At the r2SCAN+rVV10 level, polar o-HfO<sub>2</sub> co-doped on the cation sublattice with Sc (12.5%) and Mo (6.25%) (stress-free, one quasi-random Hf26Sc4Mo2O64 cell) (remark: not checked against measurements) shows an isotropic aggregate bulk modulus, (K<sub>V</sub> + K<sub>R</sub>)/2 of 196 GPa and a Hill shear modulus, G<sub>H</sub> of 108 GPa.
According to LDA, polar o-HfO<sub>2</sub> co-doped on the cation sublattice with Y (6.25%) and V (6.25%) (stress-free, one quasi-random Hf28Y2V2O64 cell) (remark: not checked against measurements) has an isotropic aggregate bulk modulus, (K<sub>V</sub> + K<sub>R</sub>)/2 of 163 GPa and a Hill shear modulus, G<sub>H</sub> of 95 GPa.
According to r2SCAN+rVV10, polar o-Hf<sub>0.5</sub>Zr<sub>0.5</sub>O<sub>2</sub> co-doped on the cation sublattice with Y (6.25%) and W (3.12%) (stress-free, one quasi-random Zr15Hf14Y2WO64 cell) (remark: not checked against measurements) has an isotropic aggregate bulk modulus, (K<sub>V</sub> + K<sub>R</sub>)/2 of 209 GPa and a Hill shear modulus, G<sub>H</sub> of 109 GPa.
According to r2SCAN+rVV10, tetragonal (P42/nmc) ZrO2 with Mg on 3.12% of the cation sites, compensating vacancies on 1.56% of the O sites and uncompensated vacancies on 1.56% of the O sites (stress-free, one quasi-random Zr31MgO62 cell) (remark: not checked against measurements) has an isotropic aggregate bulk modulus, (K<sub>V</sub> + K<sub>R</sub>)/2 of 188 GPa and a Hill shear modulus, G<sub>H</sub> of 70 GPa.
At the GGA-PBEsol level, polar o-ZrO<sub>2</sub> co-doped on the cation sublattice with Ge (3.12%) and Ce (3.12%) (stress-free, one quasi-random Zr30GeCeO64 cell) (remark: not checked against measurements) shows an isotropic aggregate bulk modulus, (K<sub>V</sub> + K<sub>R</sub>)/2 of 200 GPa and a Hill shear modulus, G<sub>H</sub> of 96 GPa.
According to r2SCAN+rVV10, m-ZrO<sub>2</sub> in P21/c co-substituted on the anion sublattice by N (3.12%) and Cl (3.12%) (stress-free, Zr32O60N2Cl2 cell) (remark: not checked against measurements) has an isotropic aggregate bulk modulus, (K<sub>V</sub> + K<sub>R</sub>)/2 of 162 GPa and a Hill shear modulus, G<sub>H</sub> of 91 GPa.
According to LDA, polar orthorhombic ZrO<sub>2</sub> (space group Pca2_1) with 3.12% of the cations replaced by Al and 1.56% of the anions replaced by H (stress-free, one quasi-random Zr31AlO63H cell) (remark: not checked against measurements) has an isotropic aggregate bulk modulus, (K<sub>V</sub> + K<sub>R</sub>)/2 of 218 GPa and a Hill shear modulus, G<sub>H</sub> of 107 GPa.
At the r2SCAN+rVV10 level, polar o-HfO<sub>2</sub> co-doped on the cation sublattice with Ga (9.38%) and V (9.38%) (stress-free, one quasi-random Hf26Ga3V3O64 cell) (remark: not checked against measurements; uncertain, as one strain is very soft) shows an isotropic aggregate bulk modulus, (K<sub>V</sub> + K<sub>R</sub>)/2 of 164 GPa and a Hill shear modulus, G<sub>H</sub> of 80 GPa.
According to HSE, polar orthorhombic Hf<sub>0.5</sub>Zr<sub>0.5</sub>O<sub>2</sub> (space group Pca2_1) with 3.12% of the cations replaced by Y and 1.56% of the anions replaced by F (stress-free, one quasi-random Zr16Hf15YO63F cell) (remark: not checked against measurements) has an isotropic aggregate bulk modulus, (K<sub>V</sub> + K<sub>R</sub>)/2 of 212 GPa and a Hill shear modulus, G<sub>H</sub> of 111 GPa.
At the LDA level, HfO<sub>2</sub> in the polar orthorhombic Pca2₁ phase with Y on 12.5% of the cation sublattice, layered by filling adjacent cation planes ⊥ b in turn, and charge-compensating vacancies on 3.12% of O sites (stress-free, Hf28Y4O62 cell) (remark: not checked against measurements) shows an isotropic aggregate bulk modulus, (K<sub>V</sub> + K<sub>R</sub>)/2 of 221 GPa and a Hill shear modulus, G<sub>H</sub> of 100 GPa.
At the GGA-PBEsol level, HfO<sub>2</sub> in the polar orthorhombic Pca2_1 structure with Ca replacing 3.12% of the cations and O vacancies on 1.56% (compensating) and 3.12% (uncompensated) of the O sites (stress-free, one quasi-random Hf31CaO61 cell) (remark: not checked against measurements) shows an isotropic aggregate bulk modulus, (K<sub>V</sub> + K<sub>R</sub>)/2 of 207 GPa and a Hill shear modulus, G<sub>H</sub> of 102 GPa.
At the HSE level, polar orthorhombic (Pca21) HfO2 with N on 3.12% of the anion sites and H on 3.12% of the anion sites (stress-free, Hf32O60N2H2 cell) (remark: not checked against measurements) shows an isotropic aggregate bulk modulus, (K<sub>V</sub> + K<sub>R</sub>)/2 of 222 GPa and a Hill shear modulus, G<sub>H</sub> of 116 GPa.
At the GGA-PBEsol level, polar orthorhombic (Pca21) Hf0.5Zr0.5O2 with La on 6.25% of the cation sites, Y on 6.25% of the cation sites and compensating vacancies on 3.12% of the O sites (stress-free, one quasi-random Hf14Zr14La2Y2O62 cell) (remark: not checked against measurements) shows an isotropic aggregate bulk modulus, (K<sub>V</sub> + K<sub>R</sub>)/2 of 199 GPa and a Hill shear modulus, G<sub>H</sub> of 86 GPa.
At the r²SCAN level, polar o-HfO<sub>2</sub> co-doped on the cation sublattice with Y (3.12%) and V (3.12%) (stress-free, one quasi-random Hf30YVO64 cell) (remark: not checked against measurements) shows an isotropic aggregate bulk modulus, (K<sub>V</sub> + K<sub>R</sub>)/2 of 192 GPa and a Hill shear modulus, G<sub>H</sub> of 105 GPa.
According to HSE, polar o-HfO<sub>2</sub> co-doped on the cation sublattice with Ca (3.12%) and W (3.12%) (stress-free, one quasi-random Hf30CaWO64 cell) (remark: not checked against measurements) has an isotropic aggregate bulk modulus, (K<sub>V</sub> + K<sub>R</sub>)/2 of 199 GPa and a Hill shear modulus, G<sub>H</sub> of 111 GPa.
At the r2SCAN+rVV10 level, tetragonal (P42/nmc) HfO2 with Al on 9.38% of the cation sites and V on 9.38% of the cation sites (stress-free, one quasi-random Hf26Al3V3O64 cell) (remark: not checked against measurements; the tetragonal cell is distorted, and is tetragonal only on average) shows an isotropic aggregate bulk modulus, (K<sub>V</sub> + K<sub>R</sub>)/2 of 146 GPa and a Hill shear modulus, G<sub>H</sub> of 61 GPa.